compound  case  method  remark  result
the gas-phase reaction Hf(N(CH3)2)4 + cyclo[NHSiH2NHSiH2] → Hf(cyclo[NSiH2NHSiH2])(N(CH3)2)3 + HN(CH3)2  second reactant: a molecular model of a silazane ring of two Si; surface modeled: silicon nitride  r2SCAN-D4//ωB97X-D3(BJ)  not checked against measurements; a structure keeps a stray imaginary mode  enthalpy change of the reaction at 298 K -32.8 kJ mol⁻¹
gas-phase reaction AsH2Me → AsH + CH4  -  ωB97M(2)//PBE0-D3(BJ)  not checked against measurements  reaction enthalpy ΔHr at T = 298 K 119.9 kJ mol⁻¹
gas-phase reaction WHCl4 → WCl3 + HCl  -  CCSD(T)//PBE0-D3(BJ)  not checked against measurements  reaction enthalpy ΔHr at T = 298 K 121.3 kJ mol⁻¹
gas-phase reaction Sb(OEt)3 → SbH(OEt)2 + MeCHO  -  CCSD(T)//PBE0-D3(BJ)  not checked against measurements  reaction enthalpy ΔHr at T = 298 K 120.1 kJ mol⁻¹